Simulation summary

compound & space group & system & theory & result \\
\hline
C$_{8}$H$_{8}$Cl$_{2}$CoN$_{4}$S$_{2}$ & C2/c, No. 15 & - & r2SCAN+rVV10 & volume 12.5 Å³ per atom \\
Ag$_{2}$ZnSiO$_{4}$ & Pc, No. 7 & - & DFT (r2SCAN) & field gradient Vzz (Zn) 1.47 ×10²¹ V/m²; field gradient's asymmetry (Zn) 0.70; quadrupole coupling size (Zn) 4.32 MHz; highest NQR line (Zn) 1.20 MHz; field gradient Vzz (Si) -0.25 ×10²¹ V/m²; field gradient's asymmetry (Si) 0.30 \\
Cu$_{3}$GaTe$_{4}$ & Pmn2$_{1}$, No. 31 & - & r2SCAN+rVV10 & states at the Fermi level 0.55 per eV per atom \\
beta-B2O3 & Cmc21 & - & DFT (r2SCAN) & field gradient Vzz (B) -1.05 ×10²¹ V/m²; field gradient's asymmetry (B) 0.22; quadrupole coupling size (B) 1.03 MHz; highest NQR line (B) 0.520 MHz \\
Ta$_{7}$S$_{12}$ & C2/m, No. 12 & - & r2SCAN+rVV10 & states at the Fermi level per eV per atom of its element (Ta 5d) 0.78; states at the Fermi level per eV per atom of its element (S 3p) 0.12 \\
Pd$_{4}$Pt$_{2}$B & Fddd, No. 70 & - & DFT (r2SCAN) & quadrupole coupling size (B) 0.658 MHz; highest NQR line (B) 0.329 MHz \\
Sr3Cr2O8 & P-1 & - & r2SCAN+U shifted to the HSE06 gap & calculated onset above band gap 0.14 eV; onset of direct absorption at 10 per μm 2.48 eV; direct absorption at 589 nm 0.00 per μm; efficiency of an ideal solar cell 0.5 μm thick by direct absorption 10.5 % \\
Rb$_{2}$PbSeS & P2$_{1}$/m, No. 11 & - & r2SCAN+rVV10 & field gradient Vzz (Pb) -35.6 ×10²¹ V/m²; field gradient's asymmetry (Pb) 0.08; field gradient Vzz (Se) -15.7 ×10²¹ V/m²; field gradient's asymmetry (Se) 0.60; field gradient Vzz (S) 10.4 ×10²¹ V/m²; field gradient's asymmetry (S) 0.18 \\
LaAg$_{2}$In & P6$_{3}$/mmc, No. 194 & - & DFT (r2SCAN) & unscreened plasma energy of free electrons 4.03 eV; least unscreened plasma energy over polarisations 3.36 eV; lowest plasmon 11.00 eV; plasmonic quality −ε1/ε2 at 633 nm 0.27; sunlight absorbed by an opaque piece 41 %; daylight through a 10 nm film 36 % \\
KCd4SbP2 & R-3m & 121Sb Mössbauer spectrum & r2SCAN+rVV10 & isomer shift against InSb (Sb) 0.58 mm/s; quadrupole coupling (Sb) -2.10 mm/s; field gradient Vzz (Sb) 4.80 ×10²¹ V/m²; field gradient's asymmetry (Sb) 0.00 \\
LiOsF$_{6}$ & R$\bar{3}$, No. 148 & - & r2SCAN shifted to the HSE06 gap & onset of direct absorption at 1 per μm 3.73 eV; calculated onset above band gap 0.13 eV; onset of direct absorption at 10 per μm 3.85 eV; direct absorption at 589 nm 0.00 per μm; efficiency of an ideal solar cell 0.5 μm thick by direct absorption 0.5 % \\
CsCuMn2Cl8 & P-3 & - & r2SCAN+U+rVV10 & mean Bader basin volume (Cs) 35.3 Å³; mean Bader basin volume (Cu) 9.6 Å³; mean Bader basin volume (Mn) 13.3 Å³; mean Bader basin volume (Cl) 29.0 Å³ \\
CsKPtBi$_{2}$ & Pmma, No. 51 & - & r2SCAN+rVV10 & mean Bader basin volume (Cs) 42.0 Å³; mean Bader basin volume (K) 22.1 Å³; mean Bader basin volume (Pt) 28.2 Å³; mean Bader basin volume (Bi) 46.2 Å³ \\
Co$_{2}$Fe$_{3}$P$_{6}$TeO$_{24}$ & P1, No. 1 & - & r2SCAN+U & electron mass (at 3° from [1−10]) 2.0 m_e; electron mass (at 22° from [11−1]) 2.1 m_e; electron mass (at 13° from [111]) 2.4 m_e \\
Sr$_{2}$CeS$_{4}$ & Pbam, No. 55 & - & r2SCAN+rVV10 & bulk over shear modulus 2.06; longitudinal sound speed 4.74 km/s; transverse sound speed 2.57 km/s; mean sound speed 2.87 km/s; Debye temperature 286 K; minimum lattice thermal conductivity 0.62 W/(m K) \\
Rb$_{2}$GeAs$_{2}$Se$_{6}$ & P$\bar{3}$, No. 147 & - & r2SCAN+rVV10 & nearest neighbours (As–Se) 2.40 Å; nearest neighbours (Ge–Se) 2.57 Å; nearest neighbours (Rb–Se) 3.44 Å \\